Calculated properties

According to DFT-PBEsol, Si at the Σ7 (111) twist grain boundary in fcc Cu (0.86 solute atoms per nm²) (remark: the same calculation in r2SCAN missed its lab check) has a most negative segregation energy among the sites, from the most stable site in bulk Cu (negative = attractive) of -0.12 eV.